Simulation summary

Within PBEsol ΔSCF on r2SCAN+rVV10 geometries, a C atom (in C4H12NSi; bonded to 3 H and C; one of 2 alike) of reacted SiH3(NEt2) (split into C4H12NSi (on Al and O) and H (on Al)) on bare α-Al2O3 (0001) substrate (areal coverage of 0.73 per square nanometer) (remark: its lab check passed, but had no case like this; other products may be lower) is found to have a C 1s core-level binding energy (CLBE, from the surface's pre-adsorption vacuum level, aligned to one measured peak) of 290.01 eV.
A C atom (bonded to 2 H, N and C; one of 4 alike) of intact adsorbed SiH2(NEt2)2 on bare C54-TiSi2(001) (coverage 0.64 per nm²) was studied in PBEsol ΔSCF on r2SCAN+rVV10 geometries (remark: its lab check passed, but had no case like this; the thin slab distorts; the surface is metastable, as it has a lower form; partly dissociated, with a bond stretched by over 18%), where its Fermi-referenced C 1s XPS binding energy calibrated to a single measured peak equals 285.57 eV.